First-principles data

monoclinic InRhO₄ in P2₁/c, (11-1) surface plane, slab: large; r²SCAN; r2SCAN-calculated adsorption energy E_ads for OOH: 4.20 eV